Simulation summary

Q: What does r2SCAN on r2SCAN+rVV10 geometries give for a surface Al atom (bonded to 3 N, and to F of the adsorbate; 0.1 Å below the adsorbate-free surface's top heavy atom; one of 2 alike) beside reacted SiF4 (split into F3Si (on Al and N) and F (on Al)) on clean (10-10)-oriented AlN surface (1.08 nm⁻² coverage) (remark: other products may be lower)?
A: The Q_Bader of Al (ground state) is 2.41 e, the Bader charge on Al in the core-hole state, including the charge of the hole is 2.72 e and the spread of initial-state Al 2p3/2 binding-energy shifts over like sites (maximum minus minimum) is 0.17 eV.

Q: What does RPBE give for the hcp-Ru(0001)/MnP-type-PtSi(010) interface (written bottom/top, 16:3 surface unit cells matched, mismatch strain up to 2.5%, each crystal twisted by 8° from the previous one (close-packed rows)) (remark: the same calculation in r2SCAN missed its lab check; an idealized interface; a lower structure may exist)?
A: The Wad (PtSi on Ru) is 2.83 J/m^2.

Q: What does PBEsol give for wurtzite-type Al0.75Sc0.25N with gallium substituted on 33.3% of the cation sites (cell and ions relaxed to zero stress, single Al20Ga16Sc12N48 SQS cell) (remark: the same calculation in r2SCAN+rVV10 missed its lab check)?
A: The high-frequency dielectric constant perpendicular to the c axis is 5.60 and the εzz^∞ (z ∥ c) is 5.83.

Q: What does r2SCAN+rVV10 give for aniline adsorbed on bare hexagonal La2O3(0001) (coverage 0.83 per nm², intact)?
A: The total Bader charge summed over the adsorbate atoms, net of nuclear charge is 0.01 e and the adsorption-induced vacuum level shift is -0.12 eV.

Task: estimate the r2SCAN+rVV10 result for wurtzite AlN co-doped with Mg (16.7% of cation sites) and Ta (8.33% of cation sites) ((0001) film, biaxial strain ε = -3%, one quasi-random cation arrangement in an Al36Mg8Ta4N48 cell).
Answer: ρ 4.191 g/cm^3, effective polar phonon frequency normal to the c axis 671 cm-1 and effective IR-active phonon frequency for E ∥ c 616 cm-1

Task: estimate the scalar-relativistic r2SCAN result for an isolated pair of neutral P atoms (lowest electronic state found, relative to the separate atoms) (remark: not checked against measurements).
Answer: two-body interaction energy at 0.125 Å separation 11334.9 eV, two-body interaction energy at 0.15 Å separation 8301.0 eV, two-body interaction energy at 0.2 Å separation 4819.5 eV, two-body interaction energy at 0.25 Å separation 3029.7 eV, two-body interaction energy at 0.3 Å separation 2041.7 eV and two-body interaction energy at 0.35 Å separation 1465.4 eV

Task: estimate the HSE06 (partly with r2SCAN force constants) + T-matrix and Boltzmann transport result for Sn replacing As (SnAs) in AlAs (-1 charge state, 1 × 10²⁰ defects per cm³, excluding phonon scattering by free carriers) (remark: the same calculation in r2SCAN missed its lab check on dopants that give free carriers; the defect's scattering is probably a little low).
Answer: lattice thermal conductivity κL at 200 K 61.7 W/m-K, lattice thermal conductivity κL at 400 K 34.7 W/m-K and lattice thermal conductivity κL at 600 K 24.6 W/m-K

Q: What does ωB97M-V/SMD//B3LYP-D4 with no outer waters give for the reaction of [WO2(OH)2(H2O)2] with C2H4O3 in water to give [WO(C2H2O3)(OH)2(H2O)] and 2 H2O (ligand, in any protonation state: glycolate) (remark: not checked against measurements, and ωB97M-V/SMD's mean absolute error on binding constants is 8.1 log units)?
A: The decimal logarithm of the equilibrium constant K at 25 °C is 4.5 and the standard free energy of reaction (ΔG°_r, 25 °C) is -25.6 kJ mol⁻¹.

Q: What does rev-vdW-DF2 give for the dissociation of CH2C(C)CH2* into CH2CCH2* and C* on Mo/N-terminated β-Mo2N(001) (remark: not checked against measurements)?
A: The ΔE of reaction with adsorbates at infinite separation is -0.33 eV.

Q: What does r2SCAN give for an O atom (bonded to 3 In and 1 Zn; to 3 In without the defect; 3.58 Å from the defect) at an O vacancy holding two H (charge 0; as two H on metals; the missing O was bonded to 3 In and 1 Zn; nearest metals In at 2.0 Å, In at 2.5 Å, Zn at 2.5 Å, In at 2.7 Å and In at 2.8 Å) in amorphous InGaZnO_x (In/Ga/Zn molar ratio 5/1/3) (remark: not checked against measurements; a learned potential made the glass; includes a lasting rearrangement of the glass; with the core hole its sign may differ)?
A: The initial-state ΔBE(O 1s) vs. the O mean in the defect-free film is 0.00 eV and the O 1s binding energy shift in the initial-state approximation, relative to the same atom without the defect is 0.26 eV.

Task: estimate the r2SCAN result for a Co interstitial defect (Co_i) in GeSi3 (space group No. 115) (atomically ordered alloy) (remark: may be far off, from a poor partition).
Answer: QTAIM charge of the Co atom with the defect in the +1 charge state 0.30 e and QTAIM charge of the Co atom with the defect in the 0 charge state 0.10 e

Q: What does r2SCAN+rVV10//rev-vdW-DF2 give for the reaction HCN* → CH* + N* on Ru(0001) precovered with 9.8 CH per nm² (1.02 nm² cell) (remark: not checked against measurements)?
A: The ΔE of reaction with adsorbates at infinite separation is -0.68 eV.

Task: estimate the r2SCAN molecular dynamics result for a recoiling C atom in C (space group Fd-3m) (bonded to 4 C, 184-atom cell at 0 K, kicked along [0.69 1 -0.38], 54° from pointing at a bonded neighbour, on a line that passes 0.8 Å from the C atom 4.3 Å ahead) (remark: not checked against measurements).
Answer: stored energy of the relaxed damage for a recoil energy of 51.4 eV 18.32 eV

Q: What does r2SCAN+rVV10 give for Y–Gd co-doped polar o-phase HfO2 (Pca2_1) with Y on 6.25% and Gd on 6.25% of cation sites, compensated by vacancies on 3.12% of O sites (unstressed, one Hf28Y2Gd2O62 special quasi-random structure, single-domain, long axis labelled 1, positive 3 along the polarization relative to the fluorite parent phase) (remark: not checked against measurements)?
A: The C44 is 80 GPa, the C55 is 65 GPa and the C66 is 107 GPa.

Task: estimate the r2SCAN result for an O atom (bonded to 1 In and 2 Zn; 2.87 Å from the defect) at an O vacancy (charge 0; the missing O was bonded to 2 In and 2 Zn; nearest metals Zn at 1.7 Å, In at 1.8 Å, In at 2.5 Å, Zn at 2.6 Å and Zn at 3.5 Å) in amorphous InGaZnO_x (In/Ga/Zn molar ratio 1/1/2) (remark: such values missed their lab check; a learned potential made the glass).
Answer: ¹⁷O C_Q 4.78 MHz and quadrupolar asymmetry parameter ηQ 0.20

Q: What does r2SCAN with spin–orbit coupling + Boltzmann transport with a constant relaxation time give for Sr3In11 (space group No. 71) (structure optimized with r2SCAN, axes chosen so that c > b > a) (remark: the same calculation in r2SCAN missed its lab check on Hall coefficients for a constant mean free path; a component's sign depends on the scattering that is assumed)?
A: The ordinary Hall coefficient R0 at 295 K in a weak field parallel to a (negative for electron-like carriers) is 4.86 ×10⁻¹⁰ m³/C, the low-field ordinary Hall constant at 295 K for a field applied along the b direction (positive if hole-like) is 6.17 ×10⁻¹⁰ m³/C, the low-field ordinary RH (295 K, H ∥ c) is 1.33 ×10⁻¹⁰ m³/C and the ordinary Hall effect (OHE) coefficient averaged over orientations at 295 K (weak field, negative for electrons) is 4.12 ×10⁻¹⁰ m³/C.

Q: What does PBE0-D3(BJ) on r2SCAN+rVV10 geometries give for one Ar atom in hydrogenated amorphous carbon (a-C:H) with 36% H (modelled as C96H54) (at one cell's lowest site, centred 2.64 Å from the nearest atom of the undisturbed glass, closest contact Ar to H 2.68 Å) (remark: not checked against measurements; the glass is a bond-switching model)?
A: The solution energy E_sol (gas-phase reference, negative = bound) is -0.21 eV.

Q: What does HSE06 give for nitrogen vacancy near the SiO2/GaN(1-100) interface (6.2 Å into the GaN from interface 2, site bonded to 4 Ga) (remark: one site in one model; a metastable level; this method missed its lab check)?
A: The ε_vert(+3→+2) − E_VBM(GaN) is 1.35 eV, the lattice relaxation energy following the vertical +3 → +2 transition is 0.95 eV, the ε_vert(+2→+3) − E_VBM(GaN) is -0.42 eV, the lattice relaxation energy following the vertical +2 → +3 transition is 0.83 eV and the ΔQ (+3/+2) is 4.1 amu^½ Å.

Task: estimate the ωB97M-V//ωB97X-D3(BJ) result for bond cleavage in gaseous SiHFBrI⁻ yielding SiHBrI⁻ and a neutral F atom (remark: not checked against measurements).
Answer: dissociation energy at 0 K 4.59 eV

Task: estimate the rev-vdW-DF2 result for the sublimation 1/2 Ga2(tBu)4(C2H4N)2(s) → GaC10H22N(g) (C2H4N has SMILES [CH-]=NC) (molecular crystal, space group P21/c, 2 formula units per primitive cell) (remark: this method missed its lab check on differences between like compounds; this functional's sublimation energies depend on the pseudopotentials).
Answer: E_sub (no ZPE or thermal corrections) 184.5 kJ mol⁻¹ and subl. enthalpy (298 K, ΔE_static − 2RT approximation) 179.5 kJ mol⁻¹

Q: What does LDA give for the P21/c monoclinic phase of HfO2 with Mg dopants at 6.25% of cation sites and charge-neutralizing O vacancies at 3.12% of sites (film constrained in plane to the (111) net of the polar phase, biaxially strained by 0%, own lowest-energy orientation, alloy modeled by one Hf30Mg2O62 SQS) (remark: not checked against measurements; the monoclinic phase is strongly distorted)?
A: The calculated bandgap energy (counting any defect levels) is 4.05 eV.

Q: What does scalar-relativistic r2SCAN give for the O + Sn system (two neutral atoms in free space) (lowest-energy electronic state found)?
A: The HOMO eigenvalue at an interatomic distance of 1.1 Å is -3.44 eV, the HOMO eigenvalue at an interatomic distance of 1.2 Å is -4.49 eV, the HOMO eigenvalue at an interatomic distance of 1.3 Å is -5.31 eV, the HOMO eigenvalue at an interatomic distance of 1.4 Å is -5.89 eV, the HOMO eigenvalue at an interatomic distance of 1.5 Å is -6.27 eV and the HOMO eigenvalue at an interatomic distance of 1.6 Å is -6.52 eV.

Task: estimate the PBE0-D3(BJ)//ωB97X-D3(BJ) result for the gas-phase dissociative ionization e⁻ + Ta(iPr)F4 → TaF4 + iPr⁺ + 2 e⁻ (remark: not checked against measurements).
Answer: thermodynamic threshold (T = 0 K) 10.00 eV

Task: estimate the one-shot HSE06 on r2SCAN+rVV10 orbitals and geometries result for a substrate-free Hf0.5Zr0.5O2 film 12 cation layers thick, cut parallel to the (110) plane of the monoclinic P21/c crystal (Hf and Zr ordered on alternating planes, unpassivated) (remark: not checked against measurements; the k-mesh can miss a band edge).
Answer: IE (higher-E_vac face) 6.72 eV, IP (surface with the lower vacuum level) 6.61 eV, electron affinity χ on the side with the higher vacuum level 1.55 eV, electron affinity (EA) on the lower-vacuum-level side 1.44 eV and calculated bandgap energy (counting any surface states) 5.16 eV

Task: estimate the HSE06 result for SrAu2Ge2 (space group No. 139) (r2SCAN-optimized geometry).
Answer: mean Fermi velocity vF 11.1 ×10⁵ m/s

Q: What does RPBE//rev-vdW-DF2 give for *CHCHC → *CCHC + *H over Co(0001)?
A: The forward barrier Ea,fwd, referenced to the adsorbed reactant is 0.73 eV.

Task: estimate the harmonic transition-state theory on rev-vdW-DF2 result for the dissociation step *CH3C → *CH3 + *C on the (110) facet of RhAl terminated by both Al and Rh (remark: this method missed its lab check on barriers).
Answer: base-10 logarithm of the forward reaction rate constant in s⁻¹ at 200 °C -8.3, base-10 logarithm of the forward reaction rate constant in s⁻¹ at 300 °C -4.7, base-10 logarithm of the forward reaction rate constant in s⁻¹ at 400 °C -2.2 and base-10 logarithm of the per-site reverse rate constant in s⁻¹ at 300 °C and unit coverages 5.9

Task: estimate the rev-vdW-DF2//PBE0-D3(BJ) result for the gas-phase reaction Ta(CH3O)5 → TaO(CH3O)4 + CH3 (remark: not checked against measurements).
Answer: ΔrH(298 K) 351.1 kJ mol⁻¹

Q: What does r2SCAN+rVV10 give for a surface O atom (bonded to Si, and to Nb of the adsorbate; 0.1 Å below the adsorbate-free surface's top heavy atom) beside reacted Nb(NtBu)(NEt2)3 (turned into C16H41N4Nb (with H2 from the slab, on O)) on α-cristobalite SiO2(101) with 4.9 Q³ silanols/nm² (0.61 nm⁻² coverage) (remark: other products may be lower)?
A: The r(O-Si) is 1.61 Å and the bond length between surface O and adsorbate Nb is 2.01 Å.

Q: What does r2SCAN with spin–orbit coupling give for RhSn2 (space group No. 140) (r2SCAN-optimized geometry)?
A: The ρλ along the a axis at constant λ is 14.2 ×10⁻¹⁶ Ω m², the ρλ along the c axis at constant λ is 20.0 ×10⁻¹⁶ Ω m² and the ρλ (constant λ, from direction-averaged σ) is 15.7 ×10⁻¹⁶ Ω m².

Task: estimate the RPBE//rev-vdW-DF2 result for C49 ZrSi2 (remark: not checked against measurements).
Answer: free energy of formation at 200 °C from harmonic phonons -0.621 eV atom⁻¹, free energy of formation at 300 °C from harmonic phonons -0.618 eV atom⁻¹ and free energy of formation at 400 °C from harmonic phonons -0.616 eV atom⁻¹

Q: What does rev-vdW-DF2 give for Cl on S's site beside Cl on S's site across the layer in free-standing monolayer 2H-MoS2 (remark: not checked against measurements)?
A: The binding energy of the complex (neutral pair from neutral constituents, positive if bound) is 0.20 eV.